At the r²SCAN level, Hf_Al point defect close to the interface of amorphous HfO2 on amorphous Al2O3 (0.4 Å into the amorphous Al2O3 from interface 1, at a site bonded to 5 O) (remark: one site in one model; not converged with the cell's size; the same calculation in HSE06 missed its lab check) shows an effective correlation energy U (charge 0) of 0.11 eV.